[r²SCAN] Ti9InAl2 (P4/mmm): Ti 3d partial density of states at the Fermi level per eV per Ti atom = 1.04, In 5s partial density of states at the Fermi level per eV per In atom = 0.008, In 5p partial density of states at the Fermi level per eV per In atom = 0.18, Al 3p partial density of states at the Fermi level per eV per Al atom = 0.16
[r²SCAN] Ti2Sn (Pnma, orthorhombic): maximum integrated spin magnetization within an atomic sphere = 0.64 μB, energy change from the most favourable altermagnetic order to the most favourable competing order = -11 meV per magnetic atom